DFT results

Crystal  System  Functional  Remark  Ea (from the adsorbed state) [eV]  Transition-state energy minus the sum of the isolated reactant energies [eV]  ΔE‡_rev (adsorbed products → TS) [eV]  Effective barrier (largest energy rise from an earlier to a later state along the pathway, including desorption) [eV]
a-SiO2 slab carrying 1.4 free OH per nm² of surface  etch step (*O)Si(OH)3 + H2O(g) → *OH + Si(OH)4(g) (H2O breaking the last Si-O back bond; once the site has reacted with 2 H2O), scission of the 1.64 Å bond at the Si with starting Si-O bonds of 1.62, 1.63, 1.63 and 1.64 Å, in-plane cell area 1.45 nm²  HSE06-D3(BJ)//r2SCAN+rVV10 with a ωB97M-V cluster correction  r2SCAN+rVV10 missed its lab check on barriers; a higher saddle may lie on the way; one patch of a glass that a learned potential made; one site of one small amorphous model; the barrier may be largely the molecule's release from another site; the surface is metastable, as it has a lower form  2.07  0.78  1.06  2.14